{"formula": "InGaZnO4 in a low-density amorphous state at 4.75 g/cm³", "case": "Ga atom (bonded to 4 O at 1.82 to 1.88 Å) (the higher in coupling of 2 such), defect-free, melt-quenched sample 4", "xc": "HSE06 on r2SCAN geometries", "remark": "such values missed their lab check; a learned potential made the glass; the sign means little, as η is near 1", "gallium-71 quadrupolar coupling C_Q [MHz]": 16.9}